Calculated properties

crystal; case; functional; remark; Mo–O distance in the transition state, breaking bond [Å]; rigid-slab imaginary frequency at the first-order saddle point, given as a positive number [cm^-1]; transition-state net Bader charge of the adsorbate [e]; zero-point energy correction to the forward activation energy [eV]
bond-breaking step MoO2I2* → MoOI2* + oxygen adatom on molybdenum (321) with a preadsorbed NH density of 12.6 nm⁻²; simulation cell of 1.11 nm² in the surface plane; rev-vdW-DF2; "the barrier may be too high, as the path starts above the reactants' lowest state; the layer rearranges into a higher form than its reference, and a lower one may exist"; 2.57; 56; -1.55; -0.01